Calculations on Pb incorporated on the Al sublattice in AlP (I-4m2, No. 119) (-2% biaxial strain in the (001) plane, 1/16 doping) with GGA-PBE (remark: doubtful: the moment doesn't fit the electron count, so bands are partly filled on this k-mesh) yield a cell spin magnetic moment of 0.774 Bohr magnetons and a maximum spin magnetic moment on a single atom of 0.092 Bohr magnetons. Calculations on Ga incorporated on the Ge sublattice in GeHfO4 (P63mc, No. 186) (1 of 6 replaced) with PW91 yield a cell spin magnetic moment of 0.996 Bohr magnetons and a maximum spin magnetic moment on a single atom of 0.097 Bohr magnetons. With r²SCAN, we obtain for a neutral H interstitial in diamond (C) (54-atom host supercell) (remark: doubtful) a cell spin magnetic moment of 1 Bohr magnetons. With HSE03, we obtain for a neutral S vacancy in a sheet of GeSSe (36-atom host supercell) a cell spin magnetic moment of 0.000 Bohr magnetons and a maximum spin magnetic moment on a single atom of 0.000 Bohr magnetons. With r²SCAN, we obtain for Ir incorporated on the Pt sublattice in ordered TiPtSi0.5Ge0.5 (P-4m2, No. 115) (1 of 8 replaced) (remark: doubtful: the moment doesn't fit the electron count, so bands are partly filled on this k-mesh) a cell spin magnetic moment of 0.776 Bohr magnetons and a maximum spin magnetic moment on a single atom of 0.096 Bohr magnetons. Calculations on a neutral Ge vacancy (site 6 of 7) in Ge7Si3 (P1) (30-atom cell) with GGA-PBE (remark: doubtful) yield a cell spin magnetic moment of 0.141 Bohr magnetons and a maximum spin magnetic moment on a single atom of 0.008 Bohr magnetons. Calculations on Ga incorporated on the Si sublattice (site 3 of 3) in SiO2 (C2, No. 5) (1 of 8 replaced) with GGA-PBE yield a cell spin magnetic moment of 1 Bohr magnetons and a maximum spin magnetic moment on a single atom of 0.159 Bohr magnetons. With WC, we obtain for P substituting for Se in Mg3S2Se (P-3m1) (1 in 4) (remark: doubtful: the moment doesn't fit the electron count, so bands are partly filled on this k-mesh) a cell spin magnetic moment of 0.556 Bohr magnetons and a maximum spin magnetic moment on a single atom of 0.231 Bohr magnetons. Calculations on N substituting for O (site 2 of 2) in HfTiSi2O8 (I-4m2) (1 in 24) with LDA yield a cell spin magnetic moment of 1 Bohr magnetons and a maximum spin magnetic moment on a single atom of 0.492 Bohr magnetons. Calculations on a neutral Ge vacancy (6-fold site) in ordered Ge1.5Si1.5N4 (R-3m, No. 166) (28-atom host supercell) with GGA-PBE yield a cell spin magnetic moment of 4 Bohr magnetons and a maximum spin magnetic moment on a single atom of 0.212 Bohr magnetons. With WC, we obtain for Ti incorporated on the In sublattice in NaInSe2 (R-3m, No. 166) (dopant: Ti, 14.3%) (remark: doubtful) a cell spin magnetic moment of 1 Bohr magnetons. With LDA, we obtain for Ga incorporated on the Si sublattice (site 2 of 2) in alpha-Si3N4 (1 of 12 replaced) (remark: doubtful) a cell spin magnetic moment of 0.439 Bohr magnetons and a maximum spin magnetic moment on a single atom of 0.065 Bohr magnetons. With GGA-PBEsol, we obtain for a neutral Al vacancy in CsAlO2 (Fd-3m, No. 227) (32-atom host supercell) a cell spin magnetic moment of 3 Bohr magnetons and a maximum spin magnetic moment on a single atom of 0.521 Bohr magnetons. Calculations on a neutral N vacancy (next to 3 Al and 1 Ga) in InGa2Al3N6 (Cm) (36-atom cell) with GGA-PBE yield a cell spin magnetic moment of 0.999 Bohr magnetons and a maximum spin magnetic moment on a single atom of 0.169 Bohr magnetons. Calculations on a neutral Sn vacancy (site 3 of 3) in ordered Sn0.375Si0.125Ge0.5 (Cm, No. 8) (32-atom host supercell) with GGA-PBE (remark: doubtful) yield a cell spin magnetic moment of 0.283 Bohr magnetons and a maximum spin magnetic moment on a single atom of 0.028 Bohr magnetons. Calculations on Sb substituting for Te in a sheet of WSTe (8.33% Sb) with PBE+D3(BJ) (remark: doubtful) yield a cell spin magnetic moment of 0.000 Bohr magnetons and a maximum spin magnetic moment on a single atom of 0.000 Bohr magnetons. With PBE+D3, we obtain for a neutral Al vacancy (site 2 of 3) in InAl3O6 (R3) (40-atom cell) a cell spin magnetic moment of 3 Bohr magnetons and a maximum spin magnetic moment on a single atom of 0.372 Bohr magnetons. With RPBE, we obtain for a neutral Al vacancy (site 3 of 3) in ordered Ga0.5Al0.5Sb (P3m1, No. 156) (36-atom host supercell) (remark: doubtful) a cell spin magnetic moment of 0.999 Bohr magnetons. Calculations on a neutral Mn vacancy in MnAl2O4 spinel (28-atom host supercell) with GGA-PBE (remark: doubtful: the moment doesn't fit the electron count, so bands are partly filled on this k-mesh) yield a cell spin magnetic moment of 5.255 Bohr magnetons and a maximum spin magnetic moment on a single atom of 3.636 Bohr magnetons. With GGA-PBEsol, we obtain for Mg substituting for In in InFe3O6 (R3) (1 in 4) a cell spin magnetic moment of 19 Bohr magnetons and a maximum spin magnetic moment on a single atom of 3.458 Bohr magnetons. With GGA-PBEsol, we obtain for Mg incorporated on the Na sublattice in ordered Na0.5Li0.5NbO3 (R3, No. 146) (1 of 4 replaced) (remark: doubtful) a cell spin magnetic moment of 0.316 Bohr magnetons and a maximum spin magnetic moment on a single atom of 0.066 Bohr magnetons. Calculations on a neutral Cu interstitial in GeSi5C6 (P3m1) (48-atom cell) with B3LYP (remark: doubtful) yield a cell spin magnetic moment of 0.500 Bohr magnetons and a maximum spin magnetic moment on a single atom of 0.021 Bohr magnetons. Calculations on a neutral Mg vacancy in rutile MgF2 (24-atom simulation cell, -1.6% equibiaxial strain parallel to (001)) with GGA-PBE (remark: doubtful: the moment doesn't fit the electron count, so bands are partly filled on this k-mesh) yield a cell spin magnetic moment of 1.104 Bohr magnetons and a maximum spin magnetic moment on a single atom of 0.176 Bohr magnetons. Calculations on Zn incorporated on the Ga sublattice (site 1 of 4) in ordered GaSe0.75S0.25 (P3m1, No. 156) (1 of 16 replaced) with LDA (remark: doubtful: the moment doesn't fit the electron count, so bands are partly filled on this k-mesh) yield a cell spin magnetic moment of 0.551 Bohr magnetons and a maximum spin magnetic moment on a single atom of 0.052 Bohr magnetons.